Calculated properties

V₄NO (I4₁md, #109) (using the Ti₄NO cell parameters) was studied in vdW-DF2, where its average DOS within approximately ±0.4 eV of the Fermi level equals 1.175 states/eV per atom.
Within GGA-PBEsol, Cr2VNb2N5 (P1) (Cm order) is found to have an average DOS within approximately ±0.4 eV of the Fermi level of 0.610 states/eV per atom, a spin polarization near the Fermi level of 23.09 %, a largest on-site spin moment of 2.077 Bohr magnetons and an energy relative to the ordered C2/m structure of 13.07 meV atom⁻¹.
Within mBEEF, MnCo₂Al (P4/mmm, #123) (remark: doubtful: the average over energy may be far from the value at the Fermi level itself, and can even change the other way) is found to have an average DOS within approximately ±0.4 eV of the Fermi level of 0.620 states/eV per atom.
ordered PdTe₀.₅Se₁.₅ (Pc, #7) (under biaxial strain of +1.5% in the (010) plane) was studied in HSE, where its average DOS within approximately ±0.4 eV of the Fermi level equals 0.443 states/eV per atom.
CrMo₂O₈ (P3̄m1, #164) was studied in r2SCAN+rVV10+SOC, where its average DOS within approximately ±0.4 eV of the Fermi level equals 0.298 states/eV per atom, its largest on-site spin moment equals 2.020 Bohr magnetons and its maximum magnitude of the site-projected orbital moment equals 0.052 Bohr magnetons.
Within GGA-PBEsol, Pd₂Zn (Pnma, #62) (remark: doubtful: the average over energy may be far from the value at the Fermi level itself, and can even change the other way) is found to have an average DOS within approximately ±0.4 eV of the Fermi level of 0.383 states/eV per atom.
Within GGA-PBEsol, Ta₁₁Mn (Cmmm, #65) is found to have an average DOS within approximately ±0.4 eV of the Fermi level of 1.154 states/eV per atom.
Within r²SCAN, Ba₂SrRu₃O₉ (R3̄m, #166) (under an applied pressure of 3 GPa) is found to have an average DOS within approximately ±0.4 eV of the Fermi level of 0.580 states/eV per atom.